DFT results

## gas-phase reaction Y(NMe2)3 → YH(NMe2)2 + MeN=CH2
transition-state theory on ωB97M-V//PBE0-D3(BJ) results
remark: not checked against measurements; the saddle lies below the separated products
log10 of the high-pressure-limit unimolecular rate constant k∞ in s⁻¹ at 200 °C: -1.0
log10 of the high-pressure-limit unimolecular rate constant k∞ in s⁻¹ at 300 °C: 2.5

## clean In2O3(111) (bixbyite, space group Ia-3), F atom (in F5W; bonded to W; F-W 1.88 Å) of reacted WF6 (split into F5W (on In and O) and F (on In)), at a coverage of 0.56/nm²
r²SCAN ΔSCF on r²SCAN+rVV10 geometries results
remark: not checked against measurements; other products may be lower
F 1s BE shift, initial-state part (reference: F bonded to W in gas-phase WF6): -1.89 eV

## P-4m2 Si3Ge with 1.9×10²⁰ As atoms/cm³ occupying 0.521% of the Si positions, ordered-alloy crystal, periodically repeated neutral dopant, C2v site next to 2 Si and 2 Ge, fixed undoped r2SCAN cell, no spin–orbit coupling
TASK on r²SCAN geometries results
remark: not checked against measurements; another form is close in energy, and other methods may prefer it
band velocity at EF normalised to the undoped value after correction for band folding by the dopant array: 0.98
band-unfolding weight on the Fermi surface: 96 %
As-projected weight of the band at EF: 1.5 %
replaced-atom character of the undoped band at the Fermi surface: 0.4 %

## reaction SiH4(a) + Cl(a) → SiH3(a) + HCl(a) on Si-terminated (112) tetragonal MoSi2 precovered to 4.8 Cl per nm², slab cell with a surface area of 1.24 nm²
r²SCAN+rVV10//rev-vdW-DF2 results
remark: the same calculation in rev-vdW-DF2 missed its lab check on clean surfaces' barriers; the surface itself rearranges; the layer rearranges into a higher form than its reference, and a lower one may exist
transition-state energy relative to the separately adsorbed reactants: 1.50 eV
Ea of the reverse step, with the products adsorbed apart as the reference: 0.87 eV
transition-state destabilization relative to the clean surface, both energies referenced to the gas (positive = less stable): 0.58 eV

## the reaction N2H4* → NH2NH* + H* on Mo(321) precovered with 1.2 C6H6 per nm², 1.67 nm² cell
RPBE//rev-vdW-DF2 results
remark: the clean surface's cell may differ in width
transition-state destabilization relative to the clean surface, both energies referenced to the gas (positive = less stable): -0.04 eV

## substitutional Ga on the Nb site in amorphous Ni60Nb40, mean across local environments, one per site
PBEsol on r²SCAN geometries results
remark: the same calculation in r2SCAN missed its lab check; a learned potential made the glass; only 1 site gave a value; sites were chosen for an easy hop of the host's atom
activation energy offset from niobium self-diffusion by vacancy hopping (migration energy difference minus vacancy binding energy): -0.38 eV

## amorphous indium gallium oxide with an atomic In:Ga ratio of 1:5, O atom (bonded to 1 In and 2 Ga; 3.70 Å from the defect) at interstitial H (charge +1; as a hydroxyl; nearest metals Ga at 2.4 Å, Ga at 2.5 Å, Ga at 2.6 Å, Ga at 3.0 Å and Ga at 3.4 Å)
r²SCAN results
remark: such values missed their lab check; a learned potential made the glass
¹⁷O C_Q: 4.15 MHz
ηQ: 0.65

## amorphous gallium zinc oxide with an atomic Ga:Zn ratio of 1:5, Zn atom (bonded to 4 O at 1.91 to 2.28 Å), quenched sample no. 6, free of defects
LAK on r²SCAN geometries results
remark: such values missed their lab check; a learned potential made the glass
⁶⁷Zn quadrupolar coupling constant C_Q: 30.6 MHz

## CCHCH2CHCCHCHCO adsorbed on Pt(111)
rev-vdW-DF2 results
net Bader charge of the adsorbate: -0.26 e
Δφ on adsorption at 1.29 nm² per adsorbate: -0.85 eV
highest-frequency harmonic mode of the adsorbate: 3030 cm-1

## O-vacancy–N complex near the interface of HfO2 on SiO2 on Si(001), a-SiO2, 0.1 Å from interface 1 = upper Si(001) surface in contact with SiO2
HSE results
remark: one site in one model
total spin magnetic moment (q = -1): 0.00 μB
length of the shortest bond formed by the N atom, with Si, charge state -1: 1.622 Å
intrinsic atomic orbital (IAO) partial charge of N in charge state -1: -1.16 e

## the transition state of the gas-phase ligand exchange Cu(dmap)2 + Al(CH3)2Cl → Cu(dmap)Cl + Al(dmap)(CH3)2, doublet path; dmap: 1-dimethylamino-2-propoxide
ωB97X-D3(BJ) results
breaking Cu–O bond length: 1.98 Å
bond order (Mayer) of the Cu–O bond undergoing cleavage: 0.49
breaking Al–Cl bond length: 2.23 Å
bond order (Mayer) of the Al–Cl bond undergoing cleavage: 0.84
d(Cu–Cl) of the forming bond: 2.94 Å
BO_Mayer(Cu–Cl) of the forming bond: 0.17

## H diffusion along the coincidence interface of Ru(0001) with two sheets of graphene, 13:16 coincidence cell, 13.9° rotation, graphene strained -1% and -1%
RPBE+D4 results
remark: the same calculation in r2SCAN missed its lab check; an idealized interface; its electronic state is unsure; its dispersion energy is unsure
substitutional H energy relative to the most stable H site there: 1.34 eV
relative stability of the H interstitial (energy above the lowest-energy H state there): 0.00 eV

## VN in Fm-3m, [100] tensile deformation with full transverse and shear relaxation
r²SCAN results
remark: in r2SCAN the structure is unstable, or nearly so, even before it's strained; run without spin, though a magnetic state lies lower at the highest stress
dilatation at 1% applied strain in tension: 0.6 %
dilatation at 2.5% applied strain in tension: 1.5 %
dilatation at 5% applied strain in tension: 3.0 %
dilatation at 7.5% applied strain in tension: 4.6 %
dilatation at 10% applied strain in tension: 6.1 %
dilatation at 12.5% applied strain in tension: 7.7 %

## wurtzite ZnO in P63mc, Cu on Zn's site next to S on O's site, charge +1, spin 1, about Cs symmetry, nucleus: Zn with 3 O at 1.94 to 1.95 Å and 1 S at 2.29 Å, 3.72 Å from the atom with the most spin, mean of 2 alike
HSE results
remark: the isotropic part lacks core polarization
smallest-magnitude principal value of the ⁶⁷Zn hyperfine tensor: -2.26 MHz
intermediate-magnitude principal value of the ⁶⁷Zn hyperfine tensor: -3.31 MHz
⁶⁷Zn HFC tensor eigenvalue of greatest magnitude: -4.36 MHz

## hexagonal La2O3, Co_{La}, charge +2, spin 3, about Cs symmetry, nucleus: O with 1 Co at 1.79 Å and 3 La at 2.60 to 2.77 Å, 1.79 Å from the atom with the most spin, mean of 2 alike
r²SCAN on HSE06 geometries results
remark: a lower, rearranged state exists; in a test radical the isotropic part was over 25% off the all-electron value
isotropic hyperfine interaction with the oxygen-17 nucleus: -15.6 MHz
anisotropic ¹⁷O hyperfine coupling constant b (A∥ = a + 2b): 1.93 MHz

## gas-phase ion-pair formation e⁻ + P(NH2)(NHtBu)2 → P(NH2)(NHtBu)⁻ + NHtBu⁺ (rearranged) + e⁻
r²SCAN-D4//ωB97X-D3(BJ) results
remark: not checked against measurements
0 K thermochemical limit for the reaction: 7.60 eV